Computed values

| Compound | Space group | System | Theory | Remark | Result |
|---|---|---|---|---|---|
| gas-phase dissociative ionization e⁻ + InMe2(NHMe) → InMe(NHMe)⁺ + CH3 + 2 e⁻ | - | - | CCSD(T)//ωB97X-D3(BJ) | not checked against measurements | thermochemical threshold energy at 0 K 8.91 eV |
| gaseous Rh(CO)2 | - | name: dicarbonylrhodium | ωB97M-V//ωB97X-D3(BJ) | not checked against measurements; spin-contaminated | vertical ionization energy 8.00 eV |
| NbIr | Pmma | r2SCAN structure, axes b < c < a | HSE06 + Boltzmann transport with a constant mean free path | the same calculation in r2SCAN missed its lab check | apparent carrier density from the size of the mean Hall coefficient at 295 K 8.10 ×10²² cm⁻³; Hall mobility at 295 K per nm of mean free path 0.896 cm²/(V s) |
| zinc-blende GaAs | - | C_i, charge 0, spin 1, about Cs symmetry, nucleus: As with 4 Ga at 2.43 to 2.45 Å, 3.48 Å from the atom with the most spin, mean of 4 alike | PBEsol on HSE06 geometries | - | quadrupole coupling eQVzz/h of ⁷⁵As -11.7 MHz; net spin on the atom (in its Voronoi cell) 0.034 electrons |
| a free-standing (001) film of 6 cation layers cut from brookite (Pbca) TiO2 | - | indexed on a 9.2 × 5.4 × 5.1 Å cell, with 2 NH3 taken up on each face per 50 Å² cell | r2SCAN+rVV10 | not checked against measurements | surface stress along the cell's 5.44 Å edge (positive if tensile) 0.35 N/m; surface stress perpendicular to the cell's 5.44 Å edge (positive if tensile) -0.28 N/m; magnitude of the shear surface stress along the cell's 5.44 Å edge 0.02 N/m |
| amorphous phase of InGaZnO4 (270 K/ps quench) | - | In atom (bonded to 5 O at 2.00 to 2.48 Å), quenched structure 6, no defects | HSE06 on r2SCAN geometries | such values missed their lab check, which had only other elements; a learned potential made the glass | quadrupole coupling C_Q of ¹¹⁵In 386 MHz |
| Ni/Si-terminated NiSi(111) with one Ni atom 4.0 Å below the surface replaced by F | - | b < a < c setting, F relaxes off-site | r2SCAN+rVV10 on rescaled rev-vdW-DF2 geometries | the same calculation in rev-vdW-DF2 missed its lab check on pure metals | substitution energy (F taken from gaseous HF minus ½ H2, Ni returned to ferromagnetic solid Ni) 3.26 eV |
| clean Cu(111) | - | ordered monolayer of the carboxylic acid C5H10O2 (R-COOH → RCOO* + ½ H2, R = butyl), coverage 3.64 molecules nm⁻², 1 per surface cell | r2SCAN+rVV10 on rev-vdW-DF2 geometries | this kind of calculation missed its lab check; such changes were mostly too negative | change in work function on coating -0.98 eV |
| α-cristobalite SiO2 cut along the (101) plane and hydroxylated to 4.9 Q³ Si–OH groups per nm² | - | etch step (*O)2SiF2 + PF3(g) → (*O)SiF3 + *OPF2 (PF3 breaking the Si-O back bond; once the site has reacted with 1 HF), A_cell = 1.63 nm² | r2SCAN+rVV10 | - | change in the cell's outward dipole (with the products adsorbed, from the surface before the step) 0.01 e Å |
| Al-O bond-breaking reaction in wet etching of Al silicate (cluster model [Al(OH)3-OSi(OH)3]⁻) by aqueous HF | - | 3 extra explicit H2O, [etchant] = 1 M, incoming ligand coordinates to the metal first | ωB97M-V/SMD//B3LYP-D4 | this method missed its lab check; includes the metal's uptake of water; the metal may hold too few waters; forms with a further bridge, which can be much lower, were left out | electronic energy of the product complex relative to the separated reactants -91.5 kJ/mol |
| the reaction cyclo[C(CHC)CCHCHCH]* → cyclo[CCCHCHCH]* + CHC* on Al-terminated RuAl(100) | - | - | harmonic transition-state theory on RPBE//rev-vdW-DF2 | - | log10 of the forward rate constant in s⁻¹ (200 °C) -1.8; log10 of the forward rate constant in s⁻¹ (300 °C) 0.8; log10 of the forward rate constant in s⁻¹ (400 °C) 2.7; log10 of the backward rate constant in s⁻¹ (300 °C, per site at unit coverages) 0.9 |
| gas-phase dissociation Rh(allyl)2 → Rh(allyl) + allyl | - | - | CCSD(T)//ωB97X-D3(BJ) | not checked against measurements | bond dissociation energy at 0 K 2.64 eV |
| free-standing (001) slab of monoclinic (P21/c) Hf0.5Zr0.5O2 with 6 cation layers | - | Hf/Zr/Hf/Zr plane sequence, 1 substitutional NH on O sites per side per 27 Å² cell | r2SCAN+rVV10 | not checked against measurements; sensitive to the arrangement of H | mean bond length of NH bound to 2 cations (at the face with the lower vacuum level) 2.12 Å; mean Bader charge of NH bound to 2 cations (at the face with the lower vacuum level) -1.17 e; mean bond length of O bound to 2 cations (at the face with the lower vacuum level) 2.02 Å; mean Bader charge of O bound to 2 cations (at the face with the lower vacuum level) -1.29 e; mean bond length of O bound to 3 cations (at the face with the lower vacuum level) 2.05 Å; mean Bader charge of O bound to 3 cations (at the face with the lower vacuum level) -1.29 e |
| MgO(100)-supported Ag_2 cluster (bare support) | - | no reaction with the surface | PBEsol | the same calculation in r2SCAN+rVV10 missed its lab check | energy of the heaped or upright form less the flat-lying form -0.20 eV |
| amorphous indium gallium oxide with an atomic In:Ga ratio of 1:2 | - | In atom (neighbours O at 2.08, 2.14, 2.20, 2.30 and 2.57 Å; H at 1.77 Å; nearest metal Ga at 3.05 Å; 1.77 Å from the defect) at an O vacancy holding one H (charge -1; as H on metal; the missing O was bonded to 4 In; nearest metals In at 2.0 Å, In at 2.1 Å, In at 2.2 Å, In at 2.8 Å and Ga at 3.3 Å) | HSE06 ΔSCF on r2SCAN geometries | not checked against measurements; a learned potential made the glass; metals trap two of the electrons, and in HSE06 such forms are almost never as stable as charge +1; without the cell's charged background, about 0.2 eV higher per unit of positive charge | core-level In 3d binding-energy shift (relative to its element's mean in the defect-free film) -0.38 eV |
| single rhenium adatom on suspended monolayer SnS2 (1T polytype) without defects | - | - | r2SCAN+rVV10 | this method missed its lab check; may not be converged | energy relative to bulk Re (at its deepest site) 0.66 eV; energy relative to bulk Re (at the transition state for passing through) 4.72 eV |